Calculated properties

MoN (space group Pnma, no. 62), interstitial boron, another low site, B takes a site of N and pushes that atom out, B next to 6 Mo, host N displaced off the lattice sites, 0.07 Å from the nearest ideal N site
functional: r2SCAN
Bader charge of B: -0.88 e
Bader volume of B: 8.7 Å³